Crystal	Space group	Case	Functional	Remark	Result
H-terminated Si(111) (one H per surface Si atom)	-	band of the C-H stretch of CH2 bonded to C and N (the higher in wavenumber of 2 such; 3 modes per cell) at the reacting site after the step Si-H* + Hf(NEtMe)4 → Si-Hf(NEtMe)3* + HNEtMe, 1.2 nm² cell	rev-vdW-DF2	the product may have lower forms	average length of the bonds undergoing the stretching vibration 1.103 Å
wurtzite ZnO co-doped with Li (16.7% of cation sites) and Al (16.7% of cation sites)	-	stress-free, one quasi-random Zn32Li8Al8O48 cell, single domain	LDA	the same calculation in r2SCAN+rVV10 missed its lab check	piezoelectric coefficient d33 13.3 pm/V; piezoelectric coefficient d31 -6.2 pm/V; piezoelectric coefficient d15 -12.6 pm/V; film piezoelectric modulus d33,f under substrate clamping, along c 7.15 pm/V
free-standing HfO2 slab (parent phase: polar orthorhombic Pca21, orientation: (011), cation layers: 8)	-	polar axis c, with 1 NH3 taken up on each face per 37 Å² cell	LDA on r2SCAN+rVV10 geometries	not checked against measurements; includes the effect of the field from its faces' net charge; it may have no barrier to the lower form; rough, as the bare film leaves this phase; only metastable	mean NH3 uptake energy per molecule, relative to the adsorbate-free film (negative if downhill) -0.789 eV
CH3CH2CH2/Ru(10-15)	-	-	rev-vdW-DF2	-	net charge of the adsorbed species by Bader analysis -0.19 e; adsorption-induced work function shift Δφ for a surface area of 1.35 nm² per adsorbate -0.49 eV; highest adsorbate normal-mode frequency (harmonic approximation) 3027 cm-1
TaN	P-6m2	Ru migration by the vacancy mechanism, on N's site, paired with a vacancy of N	r²SCAN	this method missed its lab check; may not be converged with the cell's size	activation energy of diffusion at a fixed vacancy concentration 1.78 eV
TiO2:Zr (rutile, 1 Zr_Ti in 8 f.u.)	-	(101) film clamped to the lattice of RuO2, space group P-1, the ideal rutile cell's axes, single domain at 0 K and fixed strain	r2SCAN+rVV10 with PBEsol's Born charges and ε∞	this method missed its lab check; a very soft mode makes the permittivity uncertain normal to the film; functionals disagree on whether it's polar; for one orientation of the dopants; undoped rutile TiO2 comes out much too soft	average static dielectric constant 226; static ε_r perpendicular to the film surface 385; static κ along the a axis 245; static κ along the b axis 148; total (ionic + electronic) dielectric constant in the c direction 284
a-SiN:H with 20 at.% H (Si44N62H26 model)	-	one CH4 molecule, at one cell's bottleneck, in a ring of 9 Si and 9 N atoms, centred 1.72 Å from the nearest atom of the undisturbed glass, closest contact H to H 1.74 Å	PBE0-D3(BJ) on r2SCAN+rVV10 geometries	not checked against measurements; the glass is a bond-switching model	bottleneck energy of the easiest permeation path through the glass, relative to the permeant in vacuum 1.50 eV; diffusion energy barrier ΔE_diff (top of the easiest pathway through the glass, with the lowest-energy site as zero) 1.93 eV
first transition state in the aqueous cleavage of the Si-O bond of Si(OH)2F-OH by HF2⁻	-	3 further explicit waters, etchant at 1 mol/L, associative path; at this point: Si-F forms and H transfer	ωB97M-V/SMD//B3LYP-D4	-	bond order (Wiberg) of the Si–O linkage to the departing fragment 0.74; partial charge on the central Si from IAO population analysis 1.96 e; IAO-derived partial atomic charge on the O being displaced -0.92 e; Wiberg bond order of the Si–F bond being formed 0.19
amorphous In-Ga-O with In:Ga = 3:1	-	In atom (bonded to 5 O; 3.51 Å from the defect) at interstitial H (charge +1; as a hydroxyl; nearest metals In at 2.6 Å, In at 2.7 Å, In at 2.8 Å, Ga at 2.9 Å and In at 3.5 Å)	HSE06 on r2SCAN geometries	such values missed their lab check, which had only other elements; a learned potential made the glass	QCC C_Q for In-115 -249 MHz
the gas-phase ion-pair formation e⁻ + AsH2Br → AsHBr⁺ + H⁻ + e⁻	-	-	r2SCAN-D4//ωB97X-D3(BJ)	not checked against measurements	thermochemical threshold at 0 K 11.04 eV
isolated Ar⁰–Cr⁰ atom pair	-	lowest electronic state found, head-on collision, by centre-of-mass energy	scalar-relativistic r2SCAN	not checked against measurements	minimum approach distance at an energy of 1000 eV 0.4779 Å; minimum approach distance at an energy of 3000 eV 0.3177 Å
amorphous Si3N4 functionalized with NH2 (4.3/nm²) and NH (4.3/nm²)	-	etch step (*N)2(*NH)Si(NH2) + HF(g) → (*N)2SiF(NH2)···*NH2 (HF adding across the Si-N back bond (to *NH), with a neighbouring group of the surface as the proton's relay), at the Si that starts bonded to N at 1.71, N at 1.71, N at 1.81 and N at 1.85 Å, 1.16 nm² cell	RPBE//r2SCAN+rVV10	not checked against measurements; its edge-sharing tetrahedra may be unusually reactive; one patch of a glass that a learned potential made; one site of one small amorphous model; other bonds change too; the surface is metastable, as it has a lower form	reaction energy from separated reactants to product -2.65 eV
bare W(110)	-	reaction HfCp(NMe2)3 → C11H22HfN3* + H* (by C-H scission; HfCp(NMe2)3 = (cyclopentadienyl)tris(dimethylamido)hafnium) at a full inhibitor layer of C6H6 (bound by C6H6 → C6H5* + ½ H2; 2.7 per nm²), 1.48 nm² cell	optB88-vdW//r2SCAN+rVV10	not checked against measurements; a product has no bond to the surface, and might desorb	reaction energy to the adsorbed products, relative to the separated reactants 0.04 eV
bare CoSi2(111), ending in a Si-Co-Si trilayer	-	C atom (bonded to 2 H, N and C; one of 2 alike) of intact adsorbed SiH3(NEt2), coverage 0.91 per nm²	r2SCAN ΔSCF on r2SCAN+rVV10 geometries	its lab check passed, but had no case like this; at best metastable, as a reacted form is lower	C 1s core-electron binding energy (CEBE) from E_F on a scale anchored to one measured line 285.66 eV
the reaction NbI* + H* → Nb* + HI* on Si-terminated NbSi2(10-12)	-	-	optB88-vdW//rev-vdW-DF2	this method puts whole depositions too far uphill; the surface itself rearranges	reaction energy for separately adsorbed reactants and products 2.42 eV
wurtzite Ga0.75Sc0.25N with In on 4.17% of the cation sites	-	stress-free, one quasi-random Ga34Sc12In2N48 cell	HSE	not checked against measurements	static dielectric tensor component ε_11 = ε_22 at constant strain (3 ∥ c) 10.14; ε_∥(0) for E ∥ c at fixed strain 12.19